{"formula": "TlLaTiO4", "sg": "P4/nmm", "xc": "r2SCAN meta-GGA", "E_form [eV/atom]": -2.92}
{"formula": "Cu4Au2O7 (copper gold oxide)", "sg": "C2", "xc": "r²SCANh", "E_form [eV/atom]": -0.50}